First-principles data

formula	space group	method	result
YPdSb	P63mc	r²SCAN	mean Bader basin volume (Y) 15.8 Å³; mean Bader basin volume (Pd) 22.8 Å³; mean Bader basin volume (Sb) 28.9 Å³
Rb4PbP2S8	Ibam	r2SCAN+rVV10	mean Bader basin volume (Rb) 27.4 Å³; mean Bader basin volume (Pb) 24.6 Å³; mean Bader basin volume (P) 9.9 Å³; mean Bader basin volume (S) 31.6 Å³
Y4Ga3	R-3	r²SCAN	mean Bader basin volume (Y) 18.2 Å³; mean Bader basin volume (Ga) 32.2 Å³
C5H7Cl3N2O	P21/c	r2SCAN+rVV10	mean Bader basin volume (C) 9.0 Å³; mean Bader basin volume (H) 3.3 Å³; mean Bader basin volume (O) 19.0 Å³; mean Bader basin volume (N) 15.5 Å³; mean Bader basin volume (Cl) 31.1 Å³